{"compound": "CaPbAlTaO6", "space_group": "R3", "method": "G0W0@r2SCAN (with r2SCAN's spin-orbit coupling added)", "calculated smallest direct gap from G0W0 with spin-orbit coupling [eV]": 5.12, "calculated offset of the smallest direct gap above the band gap in G0W0 with SOC [eV]": 0.28}
{"compound": "La2AuSb4", "space_group": "P-4m2", "method": "GGA-PBEsol", "ΔEf [eV per atom]": -0.84}
{"compound": "LuCuO2", "space_group": "R-3m, no. 166", "method": "HSE06", "calculated bandgap [eV]": 3.91}
{"compound": "MnFe3N", "space_group": "Pm-3m", "method": "r²SCAN", "net magnetization [Bohr magnetons per atom]": 2.32}
{"compound": "TlMo2O5", "space_group": "C2/m, no. 12", "method": "r²SCAN", "mass density [g/cm^3]": 7.37, "energy above the lowest-energy combination of other phases [meV per atom]": 133, "atomisation energy per atom [eV per atom]": 5.23, "D(EF) [per eV per atom]": 0.22}
{"compound": "Ba5IrPtIn", "space_group": "Ima2, no. 46", "method": "r²SCAN", "net magnetization [Bohr magnetons per atom]": 0.00}
{"compound": "ordered ZnIn0.5Ga0.5AlSnN4", "space_group": "Pc, no. 7", "system": "Zn antisite on the Ga site (Zn_Ga)", "method": "the study of a defect (r2SCAN+rVV10, against HSE06's band edges, with one trapped carrier's self-interaction removed)", "defect formation energy at mid-gap under the most favorable growth conditions [eV]": 1.16}
{"compound": "MgTh2O2Te3", "space_group": "I4/mmm, no. 139", "method": "r2SCAN+rVV10", "average volume per atom [A^3/atom]": 24.1}
{"compound": "WSi2", "space_group": "Fddd, no. 70", "experiment": "WSi2 (I4/mmm): density 9.8 g/cm³", "method": "r²SCAN", "mass density [g/cm^3]": 9.92, "energy above the lowest-energy combination of other phases [meV per atom]": 26, "atomisation energy per atom [eV per atom]": 6.05, "D(EF) [per eV per atom]": 0.04}
{"compound": "LiAl7Ta16O48", "space_group": "Fmmm, no. 69", "method": "r²SCAN", "bulk modulus B0 [GPa]": 236}
{"compound": "ordered BeGe0.5Si0.5As2", "space_group": "Pc, no. 7", "method": "r²SCAN", "high-frequency dielectric constant ε∞ (r2SCAN)": 10.32}
{"compound": "Mo3ZnSi5", "space_group": "P6122, no. 178", "method": "r²SCAN", "average volume per atom [A^3/atom]": 13.6}
{"compound": "Rb3CuO2", "space_group": "P41212", "system": "(102) surface", "method": "r2SCAN+rVV10", "remark": "about 0.5 eV less on a face of like energy", "ionisation potential from a semi-local functional [eV]": 1.90, "depth of the conduction band minimum below the vacuum level in semilocal DFT [eV]": 0.03}
{"compound": "NiGa4N5", "space_group": "P-4m2, no. 115", "system": "neutral N monovacancy (V_N), N-rich", "method": "r²SCAN", "formation energy E_f [eV]": -0.09}
{"compound": "BaGa4O7", "space_group": "P63/m, no. 176", "system": "carriers: electrons", "method": "HSE06 with spin-orbit coupling where it matters, over all directions", "electron effective mass m* [m_e]": 0.33}
{"compound": "LaYMgO4(110)", "space_group": "I4mm, no. 107", "method": "r²SCAN", "surface energy σ [J m⁻²]": 1.31}